First-principles data

1L InSe/NbN(100) interface by r2SCAN+rVV10 with HSE06 band edges (remark: the sheet didn't stay whole; this method failed a lab check: a barrier's change between two contacts, against spectra) → ΦBn 0.358 eV, ΦBp 2.05 eV
L12 NbIr3(110) contact to cubic ZnS(110) by r2SCAN+rVV10 with HSE06 band edges (remark: this method failed a lab check: a barrier's change between two metals on one substrate) → ΦBn 1.40 eV, ΦBp 2.01 eV
ZrC on Cd2SeTe(001) by r2SCAN with HSE06 band edges (remark: this method failed a lab check: a barrier's change between two contacts on one III–V crystal; this method failed a lab check: a barrier's change between two nitrides or other such compounds on Si or Ge) → ΦBn 0.0851 eV, ΦBp 1.01 eV
Fd-3m YRh2(110) on Cc Cu2SnS3(010) by r2SCAN+rVV10 with HSE06 band edges (remark: this method failed a lab check: a barrier's change between two metals on one substrate) → ΦBn 0.0803 eV, ΦBp 0.522 eV
orthorhombic V2B3(010) contact to tetragonal GeO2(110) by r2SCAN+rVV10 with HSE06 band edges (remark: this method failed a lab check: a barrier's change between two metals on one substrate) → ΦBn 0.546 eV, ΦBp 3.20 eV
1L WSSe (Se side down)/Ag(111) interface by r2SCAN+rVV10 with HSE06 band edges (remark: this method failed a lab check: a barrier's change between two contacts, against spectra) → ΦBn 0.720 eV, ΦBp 1.21 eV
WSi2/Si(111) contact by r2SCAN with HSE06 band edges → ΦBn 0.588 eV, ΦBp 0.531 eV [measured: WSi2 on Si: Schottky barrier for electrons 0.67 eV (n-type Si), Schottky barrier for holes 0.43 eV (p-type Si)]
amorphous Hf2P2O9 on GaN by r2SCAN with hybrid band edges (remark: a learned potential made the glass; this method failed a lab check: barrier for electrons) → conduction band offset (CBO, the insulator relative to the semiconductor) 3.42 eV
ZrGe2/InGaAs2(001) contact by r2SCAN with HSE06 band edges (remark: this method failed a lab check: a barrier's change between two contacts on one III–V crystal; this method failed a lab check: a barrier's change between two nitrides or other such compounds on Si or Ge) → ΦBn -0.114 eV, ΦBp 0.632 eV
CsCl-type HoHg(100) contact to rock-salt MgO(100) by r2SCAN+rVV10 with HSE06 band edges (remark: this method failed a lab check: a barrier's change between two metals on one substrate; 4f levels left out) → ΦBn 1.62 eV, ΦBp 5.07 eV
tetragonal Zr5Te4(100) contact to cubic SrS(100), lattice match 2 by r2SCAN+rVV10 with HSE06 band edges (remark: this method failed a lab check: a barrier's change between two metals on one substrate) → ΦBn 0.949 eV, ΦBp 2.47 eV
orthorhombic SrRuO3(100) contact to cubic LaAlO3(110) by r2SCAN+rVV10 with HSE06 band edges (remark: this method failed a lab check: a barrier's change between two metals on one substrate) → ΦBn 2.44 eV, ΦBp 2.43 eV